crystal; space group; case; theory; result
Ho₃O₃(AsO₄); C2/m; temperature: 300; Boltzmann equation in r²SCAN; "mean relative phonon linewidth at 300 K (r2SCAN) 1.9 %; ratio of coherence conductivity κ_c to total lattice thermal conductivity κ_L at 300 K (BTE with the r2SCAN functional) 15.50 %"
Si₂OBr₆; Pa3̄; -; HSE06 hybrid DFT; atomic volume 49 Å^3/atom
ordered Hf₃Te₁.₅S₀.₅; P4mm; -; GGA-PBEsol; "ρ_calc 11.03 g/cm3; signed distance to the hull of all other phases (positive above) 47 meV atom⁻¹; electronic density of states at the Fermi level N(E_F) 0.44 per eV per atom"
V3W; Fm-3m; (210) surface; r2SCAN meta-GGA; surface energy σ 3.0 J/m^2